Calculated properties

HSE06 gives a (10-11) slab of V$_4$Cr [R-3m, no. 166] (13.8 Å film) a workfunction of 3.75 eV.